Calculated properties

Formula  Space group  lab value  Theory  Result
La2CoNi  P21/m  -  r²SCAN  mean Bader charge (La) 1.09 e; mean Bader charge (Co) -1.02 e; mean Bader charge (Ni) -1.15 e
Ni3TeO8  P2, monoclinic  -  r²SCAN+U  shear modulus 83.0 GPa; Young's modulus 215 GPa; Poisson ratio 0.30; density 6.06 g/cm³; hydrostatic bulk modulus 173 GPa; universal anisotropy index 0.25
Ce4OS6  P63mc, hexagonal  -  r²SCAN  electrons per atom (filled shells, Ce 5d) 1.7; band centre from the Fermi level (filled shells, Ce 5d) -3.38 eV; electrons per atom (filled shells, Ce 4f) 1.1; band centre from the Fermi level (filled shells, Ce 4f) -0.92 eV; electrons per atom (filled shells, O 2p) 4.7; band centre from the Fermi level (filled shells, O 2p) -4.38 eV
MnCO3  P2/c  MnCO3 (R-3c): Néel temperature = 32 K (weak ferromagnetism), Curie-Weiss temperature = -40 K  r²SCAN+U  Neel temperature 26 K; mean field temperature 34 K; Curie Weiss temperature -28 K; magnon bandwidth 4.4 meV; fastest magnon speed 1.8 km/s; slowest magnon speed 0.97 km/s
La2Pd4GeSi3  P-4m2  -  r²SCAN  elastic constant (C11) 195 GPa; elastic constant (C12) 64.4 GPa; elastic constant (C13) 110 GPa; elastic constant (C33) 171 GPa; elastic constant (C44) 63.5 GPa; elastic constant (C66) 32.7 GPa
Pd4CuAs2  P4/mmm, tetragonal  -  r²SCAN  unscreened plasma energy of free electrons 5.06 eV; least unscreened plasma energy over polarisations 4.87 eV; lowest plasmon 13.96 eV; plasmonic quality −ε1/ε2 at 633 nm 0.31; sunlight absorbed by an opaque piece 40 %; daylight through a 10 nm film 33 %
C4H14Br2N2O  C2/c, monoclinic  -  r²SCAN+rVV10  quadrupole coupling size (N) 1.07 MHz; highest NQR line (N) 1.04 MHz; field gradient Vzz (Br) -5.18 ×10²¹ V/m²; field gradient's asymmetry (Br) 0.89; quadrupole coupling size (Br) 38.7 MHz; highest NQR line (Br) 21.7 MHz
La16Mg3Ni4Al  R3m, rhombohedral  -  r²SCAN  electrons per atom (filled shells, La 5d) 2.4; band centre from the Fermi level (filled shells, La 5d) -1.29 eV; electrons per atom (filled shells, La 4f) 0.1; band centre from the Fermi level (filled shells, La 4f) -1.10 eV; electrons per atom (filled shells, Ni 3d) 8.8; band centre from the Fermi level (filled shells, Ni 3d) -2.11 eV